DFT results

Task: estimate the r2SCAN result for the (11-20) surface of Co2PdNi4 (space group R-3m) (6.3 Å film).
Answer: mean distance to the nearest neighbour 2.383 Å, distance between the film's outermost nuclei 5.640 Å and shortest distance between two atoms 2.330 Å

Task: estimate the r2SCAN result for a (010) slab of In3Mg2Ca3 (space group Immm) (9.8 Å thin film).
Answer: mean distance to the nearest neighbour 3.112 Å, distance between the film's outermost nuclei 8.212 Å and shortest distance between two atoms 2.925 Å

Task: estimate the r2SCAN result for the (110) surface of MoRh (space group P4/mmm) (7.7 Å film).
Answer: mean distance to the nearest neighbour 2.602 Å, distance between the film's outermost nuclei 5.647 Å and shortest distance between two atoms 2.570 Å

Task: estimate the r2SCAN result for a (10-11) slab of In4Ni2Mg (space group R-3m) (7.4 Å thin film).
Answer: mean distance to the nearest neighbour 2.600 Å, distance between the film's outermost nuclei 6.152 Å and shortest distance between two atoms 2.542 Å

Task: estimate the r2SCAN result for a (001) slab of ScSbTe (space group Pnma) (14.5 Å thin film).
Answer: mean distance to the nearest neighbour 2.912 Å, distance between the film's outermost nuclei 13.88 Å and shortest distance between two atoms 2.804 Å

Task: estimate the PBEsol result for a (11-20)-oriented film of Cu2CeLiP2 (~8 Å thick, outermost Ce replaced by Lu).
Answer: mean distance to the nearest neighbour 2.417 Å, height between the outermost atoms 6.068 Å and distance from a replaced site to the nearest atom of the rest of the film 2.658 Å

Task: estimate the HSE06 result for a (100) slab of Al2PAs (space group Pca2_1) (6.8 Å thin film).
Answer: mean distance to the nearest neighbour 2.355 Å, distance between the film's outermost nuclei 6.284 Å and shortest distance between two atoms 2.302 Å

Q: What does r2SCAN give for a (10-10) slab of Al3CoLa3Si2 (space group P-62m) (18.4 Å thin film)?
A: The mean distance to the nearest neighbour is 2.736 Å, the distance between the film's outermost nuclei is 17.32 Å and the shortest distance between two atoms is 2.596 Å.

Q: What does r2SCAN give for a (001) slab of MnMo2V6 (space group C2/m) (6.3 Å thin film)?
A: The mean distance to the nearest neighbour is 2.397 Å, the distance between the film's outermost nuclei is 5.309 Å and the shortest distance between two atoms is 2.329 Å.

Task: estimate the r2SCAN result for a (110) slab of AgIrZrSc (space group F-43m) (4.7 Å thin film).
Answer: mean distance to the nearest neighbour 2.654 Å, distance between the film's outermost nuclei 2.494 Å and shortest distance between two atoms 2.575 Å

Task: estimate the r2SCAN result for a (100) slab of AlZn2Sc2 (space group P4/mbm) (13.4 Å thin film).
Answer: mean distance to the nearest neighbour 2.634 Å, distance between the film's outermost nuclei 12.05 Å and shortest distance between two atoms 2.467 Å

Task: estimate the r2SCAN result for a (110) slab of AlGa4La5 (space group P4/mmm) (10.5 Å thin film).
Answer: mean distance to the nearest neighbour 3.214 Å, distance between the film's outermost nuclei 8.524 Å and shortest distance between two atoms 3.141 Å

Q: What does r2SCAN give for a (001) slab of HfB (space group Cmcm) (8.0 Å thin film)?
A: The mean distance to the nearest neighbour is 2.118 Å, the distance between the film's outermost nuclei is 6.558 Å and the shortest distance between two atoms is 1.776 Å.

Q: What does r2SCAN give for a (11-20) slab of AlAg3 (space group P-6m2) (5.8 Å thin film)?
A: The mean distance to the nearest neighbour is 2.696 Å, the distance between the film's outermost nuclei is 4.128 Å and the shortest distance between two atoms is 2.652 Å.

Task: estimate the r2SCAN result for a (11-20) slab of Pt2SrGe (space group P6_3/mmc) (10.8 Å thin film).
Answer: mean distance to the nearest neighbour 2.676 Å, distance between the film's outermost nuclei 8.781 Å and shortest distance between two atoms 2.498 Å

Q: What does r2SCAN give for the (11-20) surface of AuSnAs (space group P3m1) (9.8 Å film)?
A: The mean distance to the nearest neighbour is 2.667 Å, the distance between the film's outermost nuclei is 7.834 Å and the shortest distance between two atoms is 2.586 Å.

Q: What does r2SCAN give for a (101) slab of In4AuPd (space group P4/mmm) (7.4 Å thin film)?
A: The mean distance to the nearest neighbour is 2.779 Å, the distance between the film's outermost nuclei is 5.731 Å and the shortest distance between two atoms is 2.757 Å.

Q: What does HSE06 give for a (100) slab of AlCaSiN3 (space group P2_1) (14.7 Å thin film)?
A: The mean distance to the nearest neighbour is 1.863 Å, the distance between the film's outermost nuclei is 13.26 Å and the shortest distance between two atoms is 1.716 Å.

Task: estimate the HSE06 result for a (100) slab of Zn3Cd2S3Se2 (space group Imm2) (4.0 Å thin film).
Answer: mean distance to the nearest neighbour 2.341 Å, distance between the film's outermost nuclei 3.036 Å and shortest distance between two atoms 2.251 Å

Task: estimate the r2SCAN result for the (10-10) surface of Fe5Sn (space group P-3m1) (7.1 Å film).
Answer: mean distance to the nearest neighbour 2.412 Å, distance between the film's outermost nuclei 5.765 Å and shortest distance between two atoms 2.306 Å

Task: estimate the r2SCAN result for the (110) surface of Rb2Co2NiS4 (space group Fmmm) (7.3 Å film).
Answer: mean distance to the nearest neighbour 2.415 Å, distance between the film's outermost nuclei 6.471 Å and shortest distance between two atoms 2.106 Å

Q: What does HSE06 give for a (010) slab of TlNa2As (space group P2_1/m) (9.1 Å thin film)?
A: The mean distance to the nearest neighbour is 2.910 Å, the distance between the film's outermost nuclei is 6.956 Å and the shortest distance between two atoms is 2.834 Å.

Task: estimate the r2SCAN result for a (110) slab of Cu2Sr3Ba (space group C2/m) (8.3 Å thin film).
Answer: mean distance to the nearest neighbour 2.852 Å, distance between the film's outermost nuclei 7.365 Å and shortest distance between two atoms 2.347 Å

Q: What does HSE06 give for a (010) slab of Ti2N2S (space group Cmc2_1) (11.8 Å thin film)?
A: The mean distance to the nearest neighbour is 1.929 Å, the distance between the film's outermost nuclei is 11.37 Å and the shortest distance between two atoms is 1.719 Å.

Task: estimate the r2SCAN+D3(BJ) result for a sheet of VPtS2Se2 (space group C2/m) (1 layer).
Answer: mean distance to the nearest neighbour 2.399 Å, height between the outermost atoms 3.000 Å, lattice constant a 3.441 Å and lattice constant b 12.12 Å

Q: What does HSE06 give for a (100) slab of Cd3S2Te (space group Imm2) (6.4 Å thin film)?
A: The mean distance to the nearest neighbour is 2.541 Å, the distance between the film's outermost nuclei is 4.977 Å and the shortest distance between two atoms is 2.463 Å.

Task: estimate the r2SCAN result for a (11-20) slab of V4GeSiN2 (space group P-6m2) (5.9 Å thin film).
Answer: mean distance to the nearest neighbour 2.073 Å, distance between the film's outermost nuclei 4.829 Å and shortest distance between two atoms 1.872 Å

Task: estimate the r2SCAN result for the (110) surface of Sc3Au2Cu (space group P4/mmm) (9.4 Å film).
Answer: mean distance to the nearest neighbour 2.742 Å, distance between the film's outermost nuclei 7.284 Å and shortest distance between two atoms 2.633 Å

Q: What does HSE06 give for a (11-20) slab of Hf2N2Se (space group P6_3/mmc) (7.2 Å thin film)?
A: The mean distance to the nearest neighbour is 2.196 Å, the distance between the film's outermost nuclei is 7.559 Å and the shortest distance between two atoms is 2.037 Å.

Task: estimate the HSE06 result for a (100) slab of CdNa2SiSe4 (space group I-42m) (11.2 Å thin film).
Answer: mean distance to the nearest neighbour 2.538 Å, distance between the film's outermost nuclei 10.37 Å and shortest distance between two atoms 2.292 Å

Task: estimate the PBEsol result for a (101) film of BaRu2As2 (about 8 Å thick (on the ordered crystal's own axes), with Sb for the outermost As).
Answer: mean distance to the nearest neighbour 2.610 Å, height between the outermost atoms 7.216 Å and distance from a replaced site to the nearest atom of the rest of the film 2.541 Å

Task: estimate the r2SCAN result for a (10-10) slab of ZnHf2C (space group P6_3/mmc) (11.2 Å thin film).
Answer: mean distance to the nearest neighbour 2.343 Å, distance between the film's outermost nuclei 9.668 Å and shortest distance between two atoms 2.196 Å